First-principles data

| formula | space group | case | functional | remark | calculated band gap [eV] |
|---|---|---|---|---|---|
| monoclinic SnSi₅C₆ | Cm, no. 8 | (001)-plane biaxial strain: -1% | MS2 | - | 1.59 |
| Si4SSe7 | C2 | - | TPSS | - | 2.66 |
| rhombohedral RuCoSi₄ | R3̄m, no. 166 | - | WC | - | 0.00 |
| trigonal PbSiCSn | P3m1, no. 156 | fixed GeSiCSn cell | DFT-r2SCAN | - | 0.00 |
| orthorhombic Si₅C₃Ge₂ | Imm2, no. 44 | uniaxial [001] strain of +2% | GFN1-xTB (tight binding) | doubtful: it relaxed to a cell whose proportions differ from the given one's by over 8% | 0.00 |
| monoclinic Zr₂TaTiSi₄ | Pm, no. 6 | uniaxial [100] strain of +2% | DFT-PBEsol | - | 0.00 |
| trigonal Au₃AgIn | P3m1, no. 156 | (0001)-plane biaxial strain: -2% | LAK | - | 0.00 |
| hexagonal Ag₇Mg | P6̄m2, no. 187 | fixed Li₇Mg cell | RPBE | - | 0.00 |